DFT results

According to TM, In₃NAsSb (P3m1, trigonal) (-0.5% [11̄00] uniaxial strain) has a density of states within about 0.2 eV of the Fermi energy of 0.173 states/eV per atom.

According to SevenNet-0 (machine-learned potential), MgSb2O6 (P-31m) has an elastic constant C44 of 48.49 GPa, a polycrystalline Poisson's ratio ν (Hill average) of 0.264, a speed of sound (longitudinal, polycrystalline) of 5.742 km/s, a transverse elastic wave velocity in the polycrystal of 3.251 km/s and a Debye temperature derived from elastic moduli of 470.1 K.

At the revTPSS level, CuZnSrGe₂ (I4̄m2, tetragonal) shows a density of states within about 0.2 eV of the Fermi energy of 0.228 states/eV per atom.

According to GGA-PBEsol, Be₂LiNaP₂ (P3̄m1, trigonal) has a ΔEf of -0.50 eV atom⁻¹.

According to optB88-vdW, MgSnO3 (P21/m) has a volume of 13.9 Å³/atom.

At the PET-MAD-S 1.6 (machine-learned potential) level, AlZnCa (P6̄2m, hexagonal) shows an elastic constant C44 of 48.49 GPa, a polycrystalline Poisson's ratio ν (Hill average) of 0.233, a speed of sound (longitudinal, polycrystalline) of 5.471 km/s, a transverse elastic wave velocity in the polycrystal of 3.227 km/s and a Debye temperature derived from elastic moduli of 385.7 K.

At the optB88-vdW level, MnKSe₂ (I4̄m2, tetragonal) shows a magnetic moment of 1.00 μB per atom.

According to r²SCAN, MgSc2O (R-3m) has a ρ0λ within the basal plane of 16.35 10⁻¹⁶ Ω m² and a c-axis resistivity–mean free path product of 21.03 10⁻¹⁶ Ω m².

According to vdW-DF, Zn₂Cd₂SeTe₃ (P4̄m2, tetragonal) has a ΔEf of -0.51 eV atom⁻¹.

According to MS2, Li4Se3S (P3m1) has a volume of 18.4 Å³/atom.

According to DD-r²SCANH, KFrI₂ (R3̄m, rhombohedral) (biaxially strained by -3% in the (0001) plane) has a calculated Eg of 6.10 eV.

According to r²SCAN, NiMg₂O₃ (Immm, orthorhombic) (-1.5% [100] uniaxial strain) has a calculated Eg of 2.97 eV.

According to HSE, ScSbS₂ (C2/c, monoclinic) has a calculated Eg of 0.00 eV.

At the GGA-PBEsol level, Sr3Se2Te (P-3m1) shows a volume of 31.9 Å³/atom.

According to GGA-PBEsol, Mg₃HgTe₂Se₂ (Amm2, orthorhombic) (remark: doubtful) has an ε∞ (isotropic average) of 7.388 and a direction-averaged n(0) of 2.718.

At the PET-OMAD-S+D3(BJ) (machine-learned potential) level, HgNa₂Br₄ (Cmmm, orthorhombic) shows a ΔEf of -1.30 eV atom⁻¹.

According to GGA-PBEsol, Li2HgI4 (P-42m) has a hole conductivity effective mass (directional harmonic mean) of 0.586 mₑ, a G_VRH of 5.19 GPa, a Young's modulus (Voigt–Reuss–Hill average) of 13.66 GPa, an elastic constant C11 of 15.97 GPa and an elastic constant C12 of 8.79 GPa.

According to MACE-MPA-0 (machine-learned potential), RbNCO (R3m) has a volume of 23.5 Å³/atom.

According to r²SCAN, Sn₂TiSe₆ (C2/m, monoclinic) (remark: doubtful: it includes the strain energy of another functional's geometry) has a ΔEf of -0.67 eV atom⁻¹.

At the r²SCAN level, zinc-blende SiGe (+2.25% [110] uniaxial strain) shows a calculated smallest valence-to-conduction band gap at the same k-point of 1.827 eV.

According to r²SCAN+D3(BJ), Zn₆Te₅S (Cm, monoclinic) has a hole conductivity effective mass (directional harmonic mean) of 0.315 mₑ, a highest Γ-point phonon frequency of the simulation cell of 281.7 cm⁻¹ and an alloy formation enthalpy from the R3̄m parent compounds ZnTe and ZnS of 14.7 meV atom⁻¹.

According to r²SCAN+D3(BJ), rhombohedral bismuth selenide (ε = -4.5% along [0001], all other strain components zero) has a frequency of the lowest Γ-point optical mode (negative values denote imaginary frequencies) of 44.21 cm⁻¹.

At the GGA-PBEsol level, Pt₂NiRu (Fm3̄m, cubic) (remark: without LO-TO splitting) shows a top zone-centre optical mode of 189 cm⁻¹.

According to BEEF-vdW, SnRhBaGe₂ (I4mm, tetragonal) has a volume of 23.9 Å³/atom.